Computed values

## 3R-MoS2 (R3m), P on Mo's site
HSE06 results
minimum P–S interatomic distance in charge state 0: 2.18 angstrom
off-centre displacement of the P atom at charge 0: 0.64 angstrom
minimum P–S interatomic distance in charge state -1: 2.19 angstrom
off-centre displacement of the P atom at charge -1: 0.60 angstrom

## 2H-WS₂ (P6₃/mmc, no. 194), P in an interstitial position
HSE06 results
minimum P–S interatomic distance in charge state 0: 1.91 angstrom
minimum P–S interatomic distance in charge state -1: 1.88 angstrom